DFT results

According to DFT (r2SCAN), V3Co20B6 (space group Fm-3m) has a bulk modulus of 240 GPa.
According to DFT (r2SCAN), CoHf$_{2}$(312) surface (space group I4/mcm) has a surface energy of 2.1 J/m2.
According to DFT-PBEsol, Co$_{4}$Fe$_{3}$Mn (space group Im-3m) (compare: elements) has a band gap in PBEsol of 0.00 eV.
According to DFT (r2SCAN), Ni$_{4}$Cu$_{3}$NaO$_{12}$(100) surface (space group Im-3) has a surface energy of 1.7 J/m2.
According to DFT (r2SCAN), Ni$_{2}$CaAs$_{2}$(001) surface (space group I4/mmm) (NSP calculation) has a work function of 2.5 eV.
At the DFT (r2SCAN) level, AlCo$_{4}$Fe$_{3}$ (space group P4/mmm) shows a shear modulus of 122 GPa and a Young's modulus of 305 GPa.
At the r²SCAN+rVV10 level, TaCuAg$_{2}$Te$_{4}$ (space group P-42m) shows a shear modulus of 14 GPa and a Young's modulus of 36 GPa.
According to DFT (r2SCAN), the (101) surface of Fe8Al (space group I4/mmm) has a work function of 4.0 eV.
At the r²SCAN+rVV10 level, SrCd2Cl6 (space group P-31m) shows a volume of 27 Å³/atom.
At the r²SCAN+U level, V$_{4}$MgO$_{8}$ (space group Imm2) shows a theoretical band gap of 0.7 eV.
According to DFT (r2SCAN), diaspore (AlO$_{2}$H) has a theoretical band gap of 6.6 eV.
According to G0W0@r²SCAN, R-Nb$_{2}$O$_{5}$ has a theoretical excess of the least direct gap over the band gap by G0W0, before the exciton of 0.61 eV.
According to DFT (r2SCAN), AlSr$_{2}$BaO$_{4}$F (space group I4/mcm) has a volume of 15 Å³/atom.
At the DFT-PBEsol level, rock-salt PaN shows a bulk modulus of 241 GPa.
According to DFT (r2SCAN), Fe5Co4Ge (space group R-3m) has a shear modulus of 113 GPa and a Young's modulus of 287 GPa.
At the DFT (r2SCAN) level, PbLiCl$_{3}$ (space group Cmcm) shows a shear modulus of 17 GPa and a Young's modulus of 43 GPa.
According to r²SCAN+rVV10, BeRu$_{2}$Ge (space group P4/mmm) has a volume of 12 Å³/atom.
At the the RPA on the bulk modulus (on r²SCAN's orbitals) level, AuScGe (space group P6$_{3}$mc) shows a bulk modulus by the RPA of 115 GPa.
According to DFT (r2SCAN), BaS3 (space group P-421m) has a density of 3.85 g/cm³, an energy above competing phases of -28 meV/atom and a cohesive energy of 4.01 eV/atom. In experiments on it, the density is 3.94 g/cm³.
At the DFT (r2SCAN) level, the (0001) surface of TiNb2C2 (space group R-3m) shows a work function of 4.7 eV.
At the DFT (r2SCAN) level, Tl-1201 (CuSr$_{2}$TlO$_{5}$) shows a shear modulus of 60 GPa and a Young's modulus of 155 GPa.
At the DFT (r2SCAN) level, Co$_{5}$Ti$_{4}$Mg (space group P4/mmm) shows a bulk modulus of 129 GPa.
According to DFT (r2SCAN), GeSeS (space group I212121) has a density of 3.87 g/cm³, an energy above competing phases of 10 meV/atom and a cohesive energy of 3.47 eV/atom. Measurements on GeSeS (α) find a density of 4 g/cm³.
At the DFT (r2SCAN) level, ThBaN$_{2}$ (space group P6$_{3}$/mmc) shows a bulk modulus of 114 GPa.
According to DFT (r2SCAN), IrFeEr (space group Imma) has a shear modulus of 67 GPa and a Young's modulus of 175 GPa.
According to hybrid DFT (HSE06), Mg$_{2}$CaAs$_{2}$ (space group P-3m1) has a theoretical least direct gap of 2.42 eV.
At the AFQMC on cohesion (with the RPA's size correction) level, Li2GeN2 (space group P21/c) shows a cohesive energy by AFQMC of 3.955 eV per atom and a share of the cohesive energy that comes from correlation of 48 %.
At the r²SCAN+U level, MnSnP$_{2}$O$_{8}$ (space group P2$_{1}$/m) shows an energy of formation of -2.3 eV/atom.
According to DFT (r2SCAN), Ni$_{2}$TlS$_{2}$ (space group I4/mmm) has an energy of formation of -0.4 eV/atom.
According to r²SCAN+rVV10, the (10-11) surface of BaIr2In3 (space group P6/mmm) (remark: perhaps lowered by a distortion) has a surface energy of 0.9 J/m2.
At the DFT (r2SCAN) level, scheelite-type ZrSiO$_{4}$ shows a bulk modulus of 246 GPa. In experiments on ZrSiO4 (phase not stated), the bulk modulus is 228 GPa.
According to r²SCAN+rVV10, without spin-orbit coupling, averaged at 300 K, over all directions, Ca$_{2}$SrSb$_{2}$ (space group P-3m1) has a mean hole mass of 0.65 mₑ.